PBE+D3(BJ) run on ordered Mg₀.₅Cd₀.₅Te(110) surface in I4̄2d, 11.4 Å thick film finished: electron affinity = 3.60 eV
GGA-PBEsol run on ordered Hf₀.₅Ti₀.₅O₂(100) surface in C2/m, 15.1 Å thick film finished: electron affinity = 3.75 eV
LDA (VWN) run on InSe (indium monoselenide) in R3m, 2D sheet, N = 2 layers finished: theoretical smallest direct gap = 0.992 eV [measured: bulk InSe (rhombohedral, R3m): smallest direct gap 1.35 eV]
GGA-PBE run on TiW(100) surface in P2₁/m, 5.5 Å thick film finished: work function = 3.51 eV
r²SCAN+D4 run on ZnAl₂(101̄0) surface in P3̄m1, 9.7 Å thick film (remark: doubtful: it includes the strain energy of another functional's geometry) finished: surface energy = 1.11 J/m²
GGA-PBE run on B₂NP(112̄0) surface in R3m, 4.4 Å thick film finished: surface energy = 0.88 J/m²
PBE0@PBE run on Mg₄GeSiO₈ in P3m1, neutral O vacancy (V_{O}) (site 3 of 4), 28-atom supercell finished: theoretical widest gap near the Fermi level = 5.345 eV, theoretical gap between filled and empty levels = 5.345 eV
GGA-PBE run on LaSiGeTaO₈ in I4̄m2 (remark: doubtful: it includes the strain energy of another functional's geometry) finished: energy of mixing from LaSi2TaO8 and LaGe2TaO8 in the I-4m2 structure = 11.25 meV/atom
PBE+D3(BJ) run on HfTe₂ (hafnium ditelluride) in P3̄m1, 2D sheet, N = 3 layers finished: work function = 4.76 eV
GGA-PBEsol run on FeAu₇ in I4/mmm, vanadium at the Fe position, site fraction 1/4 finished: density of states within about 0.4 eV of the Fermi level = 0.737 states/eV per atom, spin polarisation near the Fermi level = 28.00 %, net spin moment of the cell = 0.228 μB, largest spin moment on one atom = 3.120 μB
DFT-LDA run on MgHgIn4S8 in F-43m, Zn substituting for Hg, 1 in 4 (remark: doubtful: it includes the strain energy of another functional's geometry) finished: substitution energy = -0.73 eV
TPSS run on Si3CGe2 in I-4m2, neutral Si-on-Ge antisite, 30-atom cell finished: density of states within about 0.4 eV of the Fermi level = 0.066 states/eV per atom